## Be2Zn3S3Te2 in R3m
HSE06 results
V/N: 21.1 Å³/atom

## SnGeO4 in Cmmm, -2.4% biaxial strain in the (100) plane
rigid-ion Morse (force field) results
V/N: 10.3 Å³/atom

## plutonium dodecaboride (PuB12) in Fm-3m, +1% axial strain in the [001] direction
r2SCAN results
V/N: 8.1 Å³/atom

## Cs2Ca2PAs in P4mm
B1WC results
V/N: 34.7 Å³/atom